Computed values

Q: What does PBE0-D3(BJ) give for the gas-phase reaction In(OEt)3 → In(OH)(OEt)2 + C2H4?
A: The absolute value of the TS imaginary frequency is 1325 1/cm, the transition-state C-H bond length (bond being broken) is 1.601 angstrom, the transition-state O-C bond length (bond being broken) is 1.635 angstrom and the TS O-H bond distance (bond being made) is 1.115 angstrom.

Task: estimate the r2SCAN+rVV10 result for a full inhibitor layer of butyl(dimethylamino)dimethylsilane (bound by SiMe2(nBu)(NMe2) → SiC8H20N* + ½ H2) on Ru(0001) (clean surface) (lateral cell area 1.57 nm², 1.9 molecules per square nanometre).
Answer: largest pinhole diameter after desorption of the least strongly bound molecule 4.4 angstrom, covered area fraction (van der Waals spheres) 0.91, widest opening diameter 1.8 angstrom and average adsorbate height above the surface (to the top atom of each molecule) 7.3 angstrom

Q: What does rev-vdW-DF2 give for the band of the Si-H stretch of SiH bonded to two Cl and O (one mode per cell) at the reacting site before the step O-SiHCl2* + H2O → O-SiHCl(OH)* + HCl (earlier: SiHCl3 binds at O-H and loses Cl as HCl) on amorphous SiO2 slab bearing 4.1 OH per square nanometer of surface (1.5 nm² per periodic cell) (remark: one small patch, and a learned potential made the glass)?
A: The average bond length for the stretching mode is 1.473 angstrom.

Task: estimate the r2SCAN+rVV10 result for a polar o-phase (Pca21) HfO2 (101) film with 8 layers of metal ions and vacuum on both sides (bulk P along [001], NH3 surface density of 1 per 36 Å² on each of the two faces) (remark: not checked against measurements; it may have no barrier to the lower form; only metastable).
Answer: distance between cation planes 1 and 2, counting from the positively polarised side 1.487 angstrom, distance between cation planes 2 and 3, counting from the positively polarised side 1.935 angstrom, distance between cation planes 3 and 4, counting from the positively polarised side 1.798 angstrom, distance between cation planes 4 and 5, counting from the positively polarised side 1.859 angstrom, distance between cation planes 5 and 6, counting from the positively polarised side 1.830 angstrom and distance between cation planes 6 and 7, counting from the positively polarised side 1.915 angstrom

Q: What does HSE06-D3(BJ)//r2SCAN+rVV10 give for the reaction Si-H* + SiH3(NiPr2) → Si-SiH3* + HNiPr2 (ligand exchange on a hydrogen-ended surface) on H-terminated Si(111) (one H per surface Si atom) (A_cell = 1.15 nm²) (remark: not checked against measurements)?
A: The reactant adsorption energy (negative if bound) is -0.55 eV, the ΔE from infinitely separated reactants to infinitely separated products is -0.21 eV, the energy change on going from infinitely separated reactants to surface-bound products, before any desorb is -0.55 eV and the ΔE_des (gaseous product) is 0.34 eV.

Q: What does rev-vdW-DF2 give for CH3C(CH2)NC(CH3)NC(CH2)CH2 adsorbed on Cu(111)?
A: The shortest C–Cu bond length between adsorbate and surface is 2.08 angstrom, the shortest N–Cu bond length between adsorbate and surface is 1.96 angstrom, the r_max(C–C), adsorbate-internal bonds is 1.51 angstrom and the maximum C-N bond length within the adsorbate is 1.41 angstrom.

Task: estimate the ωB97X-D3(BJ) result for the gas-phase oxidative-addition pathway from IrH(CO)3 + HCl to IrH2Cl(CO)3.
Answer: entropy change of the reaction at 298 K and 1 bar -147.9 J/(mol K) and ZPE correction to ΔH_rxn 12.4 kJ/mol

Task: estimate the PBE0-D3(BJ)/SMD//B3LYP-D4 with no outer waters result for [Mn(H2O)6]²⁺ + C2H3N3 ⇌ [Mn(C2H3N3)(H2O)5]²⁺ + H2O in water (ligand, in any protonation state: 1,2,4-triazole) (remark: the same calculation in ωB97M-V/SMD missed its lab check; the method's mean absolute error on like measurements is 8.8 log units).
Answer: decadic logarithm of the complexation constant at 25 °C 0.4

Q: What does r2SCAN+rVV10 give for the nonpolar orthorhombic Pbcn polymorph of Hf0.5Zr0.5O2 at cation fractions of 3.12% Gd and 3.12% Ta (no applied stress, one SQS realization with cell contents Hf15Zr15GdTaO64)?
A: The volume per cation is 36.72 Å3.

Task: estimate the HSE06 result for wurtzite GaN with Nd on 4.17% of the cation sites (stress-free, one quasi-random Ga46Nd2N48 cell) (remark: this method missed its lab check; 4f levels left out).
Answer: calculated VBM–CBM gap (counting any defect levels) 3.2 eV

Q: What does r2SCAN give for the Co_i defect in α-Al2O3 in R-3c, rhombohedral (μ_tot(q = 0) = 1 μB, μ_tot(q = -1) = 0 μB) (remark: one charge is never the lowest (negative U); a lower electronic state was found; such energies were too low in their lab check)?
A: The vertical photoionisation energy for electron release from charge state -1 is 2.84 eV and the vertical optical emission energy, defect to valence band, charge -1 before capture is 4.31 eV.

Q: What does r2SCAN give for interstitial H at the 52.2° Σ75 asymmetric GB in bcc Mo with (3 -4 0)/(2 -11 10) planes (stability rank 107 (of 210 sites, from the most stable down) by ML interatomic potential, 0.67 solute atoms per nm² of area) (remark: not checked against measurements)?
A: The impurity segregation energy from the most stable site in the molybdenum bulk (negative if the impurity is bound) is -0.21 eV.